* Nb3Pd in Pm-3n: PBEsol formation energy -0.17 eV/atom
* S6SeTeZn8 in Pm: r2SCAN mean electron effective mass 0.18 m_e
* MgZnTe2O8 in P2: HSE06@PBE computed smallest direct gap 3.141 eV
* Co4Mo3Ni5 in P4/mmm, -0.75% uniaxial strain along [110]: PBEsol density of states within about 0.4 eV of the Fermi level 1.278 states/eV per atom, energy relative to the unstrained cell 0.584 meV/atom, uniaxial stress, positive in tension -2.308 GPa
* Pt5NiZn4 in P4/mmm: PBEsol+SOC density of states within about 0.2 eV of the Fermi level 0.568 states/eV per atom, largest spin moment on one atom 0.544 μB, largest orbital moment on one atom, in size 0.026 μB
* Bi8Te3 in R-3m, -1% biaxial strain in the (0001) plane: GFN1-xTB (tight binding) energy relative to the unstrained cell 1.332 meV/atom, mean in-plane stress, positive in tension -0.656 GPa
* CuSe2Y in C2/m: PBEsol computed smallest direct gap 1.024 eV
* CoNbRu3Ti3 in P4mm: PBEsol net magnetic moment 0.18 μB/atom